Calculated properties

Task: estimate the r2SCAN+rVV10 result for a gain peak (mostly the symmetric Si-H stretch of SiH2 bonded to two Si) in the infrared difference spectrum (after less before, reacting groups only, field normal to the surface, 20 cm-1 line width) of the step Si2H6(g) → Si2H5* + H* (at the two atoms of one dimer (bare Si and bare Si)) on clean Si0.5Ge0.5(001)-2×1 (2.5 nm² supercell) (remark: the product may have lower forms).
Answer: band position (harmonic approximation) 2178 cm^-1

Q: What does harmonic transition-state theory on RPBE//rev-vdW-DF2 give for the reaction H2* → 2 H* on Al-terminated Al3Ti(110) precovered with 21.4 H per nm² (1.4 nm² cell) (remark: the barrier may be too high, as the path starts above the reactants' lowest state; the layer rearranges into a higher form than its reference, and a lower one may exist; DFT didn't follow the whole path)?
A: The log₁₀ of the forward rate constant k_f (s⁻¹) at 200 °C is -6.9, the log₁₀ of the forward rate constant k_f (s⁻¹) at 300 °C is -3.9, the log₁₀ of the forward rate constant k_f (s⁻¹) at 400 °C is -1.8 and the log10 γ (reaction probability per gas-phase collision with the surface, no blocking by the layer, 300 °C) is -17.2.

Q: What does r2SCAN+rVV10 give for Mn on Mo's site in 2H-MoSe2 (P63/mmc) (remark: this charge state isn't settled)?
A: The μ_Mn in the PAW sphere at defect charge state q = 0 is 2.51 Bohr magnetons, the μ_Mn in the PAW sphere at defect charge state q = -1 is 2.55 Bohr magnetons and the μ_Mn in the PAW sphere at defect charge state q = -2 is 2.79 Bohr magnetons.

Q: What does r2SCAN meta-GGA give for a regular Si-Si bond near the interface of SiO2 on Si(001) (model 3) (1.6 Å into the Si from interface 1, total charge 0, reaction: Si-Si + H2S → Si-SH + H-Si) (remark: one path at one site in one model; an end point may not be fully relaxed; not checked against measurements)?
A: The initial-state energy relative to the isolated neutral site and gas-phase H2S is 0.76 eV.

Task: estimate the r2SCAN+rVV10 result for the β-Si3N4(10-10) surface with NH2 and NH densities of 4.5 and 4.5 per nm², after 3.0 HF per nm² were adsorbed (surface unit cell of 1.32 nm²) (remark: from a provisional projection).
Answer: average F–Si ICOHP of added F bonded to 1 Si -8.32 eV and ⟨ICOBI⟩(F–Si), added F, CN_Si = 1 0.60

Task: estimate the RPBE result for diffusion of the Co vacancy along the Σ11 (113)[1-10] symmetric tilt grain boundary in fluorite CoSi2 (remark: not checked against measurements; may depend on the cell's width).
Answer: activation energy for migration along [33-2] 2.98 eV, lowest-direction migration energy relative to bulk -0.58 eV and migration barrier in the easiest direction minus the bulk's, plus the segregation energy -2.08 eV

Q: What does optB88-vdW//rev-vdW-DF2 give for CH2C on Rh(100) (remark: the same calculation in rev-vdW-DF2 missed its lab check)?
A: The formation energy referenced to gas-phase CH4 and H2 is 1.50 eV.

Task: estimate the result of a collision-limit estimate on ωB97M-V//PBE0-D3(BJ) for the gas-phase reaction AlBr3(py) → AlBr3 + pyridine (py: pyridine) (remark: not checked against measurements).
Answer: log10 of an upper bound on the high-pressure rate constant in s⁻¹ at 200 °C 0.3

Q: What does rev-vdW-DF2 give for Ni(CO)4 adsorbed on Ni-terminated δ-Ni2Si(100) (axes b < a < c) precovered with 22.9 Ni per nm² (1.05 nm² surface supercell) (remark: it may split as it lands)?
A: The net atoms-in-molecules (AIM) charge of the adsorbate is -1.20 e, the adsorption-induced work function change is 0.45 eV and the highest harmonic vibrational frequency of the adsorbate is 2056 cm^-1.

Q: What does r2SCAN meta-GGA give for substitutional Ru on the Sc sublattice at the Σ3 (112)/[1-10] STGB in L1_2 Al3Sc (ground-state solute position, one solute per 1.64 nm² of boundary)?
A: The distance from the Ru solute to the nearest Al atom is 2.56 Å and the Voronoi volume of the Ru solute is 14.8 Å^3.

Task: estimate the r2SCAN on HSE06 geometries result for the F–Hf complex (F_O–Hf_Si) in α-quartz O2Si (charge 0, spin 1/2, about C1 symmetry, nucleus: Si with 3 O at 1.61 to 1.62 Å, with the most spin) (remark: this charge is never the stable one; the isotropic part lacks core polarization).
Answer: ²⁹Si a_iso -744 MHz and b(²⁹Si) (A∥ = a + 2b) -41.9 MHz

Task: estimate the r2SCAN on r2SCAN+rVV10 geometries result for an O atom (in C2H6GaO3; bonded to O and C) of the adsorbed product of the step O-GaMe2* + O3 → O-GaMe(OOOMe)* (earlier: GaMe3 binds at O-H and loses Me as CH4) on hydroxylated β-Ga2O3(010) at a terminal OH coverage of 5.8 nm⁻² and a bridging OH coverage of 5.8 nm⁻² (adsorbed at a surface density of 0.73 × 10¹⁴ per cm²) (remark: the product may have lower forms).
Answer: Bader charge on O in the ground state -0.54 e